Simulation summary

At the r2SCAN + T-matrix and Boltzmann transport level, Pt on Zn's site in ZnInGaO4 (space group R3m) (ordered model, charge +2, 2 unpaired electrons, no free-carrier scattering, 1e20 defects/cm³, averaged over directions) (remark: this method missed its lab check on dopants that give free carriers; the defect's scattering is probably a little low; leaves out scattering by the defect's spin or reorientation; the real, disordered material conducts heat much less well; probably a little high, from the phonon mesh) shows a lattice thermal conductivity reduction at 300 K of 41 % and a Δ(1/κ) at 300 K of 28 m K/kW.